## the reaction Ru(cymene)(tmm)* → Ru(cymene)* + tmm* on Ru(0001) precovered with 1.9 tmm per nm², 1.59 nm² cell, cymene: p-cymene, tmm: trimethylenemethane
r2SCAN+rVV10//rev-vdW-DF2 results
remark: the same calculation in rev-vdW-DF2 missed its lab check on clean surfaces' barriers; the clean surface's value is doubtful; only an estimate, as no saddle converged; it binds differently on the clean surface
energy of the transition state less that on the clean surface, both relative to the gas: 1.28 eV

## elementary step *HCOOH → *COOH + *H on Ir(111) in the presence of 1.9 adsorbed MeCp per nm², slab cell with a surface area of 1.61 nm²
optB88-vdW//rev-vdW-DF2 results
remark: the same calculation in rev-vdW-DF2 missed its lab check on clean surfaces' barriers; the clean surface's cell may differ in width
energy of the transition state less that on the clean surface, both relative to the gas: -0.21 eV

## the reaction HCOOH* → CHOH* + O* on Mo(110) precovered with 1.7 (CH3)3CN per nm², 1.75 nm² cell
rev-vdW-DF2 results
remark: this method missed its lab check on clean surfaces' barriers; the clean surface's cell may differ in width
energy of the transition state less that on the clean surface, both relative to the gas: -0.01 eV

## N2H4* → NH2NH* + H* on EtCp-precovered Rh(111) (1.9 EtCp/nm²), slab cell with a surface area of 1.57 nm²
RPBE//rev-vdW-DF2 results
remark: the clean surface's cell may differ in width
energy of the transition state less that on the clean surface, both relative to the gas: 0.24 eV

## the reaction CH3CH(CH2)CH3* → CH3C(CH2)CH3* + H* on Al-terminated θ-CuAl2(001) precovered with 2.7 (Cp) per nm², 1.83 nm² cell
optB88-vdW//rev-vdW-DF2 results
remark: the same calculation in rev-vdW-DF2 missed its lab check on clean surfaces' barriers; the layer rearranges into a higher form than its reference, and a lower one may exist; it binds differently on the clean surface; the clean surface's cell may differ in width
energy of the transition state less that on the clean surface, both relative to the gas: 1.09 eV

## surface reaction SiH3CH3(a) → CH3(a) + SiH3(a) on Si-terminated TaSi2(10-12) with Ta preadsorbed at 17.7 atoms nm⁻², slab cell with a surface area of 1.53 nm²
r2SCAN+rVV10//rev-vdW-DF2 results
remark: the same calculation in rev-vdW-DF2 missed its lab check on clean surfaces' barriers; the layer has a lower arrangement that the search missed; the barrier may be too high, as the path starts above the reactants' lowest state; the clean surface's value is doubtful
energy of the transition state less that on the clean surface, both relative to the gas: -2.72 eV

## SiH3N(CH3)2* → N(CH3)2* + SiH3* on the Co/Si-terminated CoSi(100) surface with 0.6 iPr-dad nm⁻² preadsorbed, 1.56 nm² cell, iPr-dad: 1,4-diisopropyl-1,4-diazabutadiene
rev-vdW-DF2 results
remark: this method missed its lab check on clean surfaces' barriers; only an estimate, as no saddle converged; the clean surface's cell may differ in width
energy of the transition state less that on the clean surface, both relative to the gas: 0.16 eV

## SiH3CH3* → CH3* + SiH3* on Ni/Si-terminated NiSi(111) with 2.6 Si/nm² preadsorbed, slab cell with a surface area of 1.16 nm²
optB88-vdW//rev-vdW-DF2 results
remark: the same calculation in rev-vdW-DF2 missed its lab check on clean surfaces' barriers; the clean surface was searched harder than the layer; it binds differently on the clean surface
energy of the transition state less that on the clean surface, both relative to the gas: 0.18 eV

## SiH3Cl* → SiH2Cl* + H* step on IrSi(011) with Si termination, axes b < a < c, and 19.1 Ir per nm² preadsorbed, slab cell with a surface area of 1.57 nm²
optB88-vdW//rev-vdW-DF2 results
remark: the same calculation in rev-vdW-DF2 missed its lab check on clean surfaces' barriers; the saddle is mainly another motion than the bond's breaking; the clean surface's value is doubtful
energy of the transition state less that on the clean surface, both relative to the gas: -0.14 eV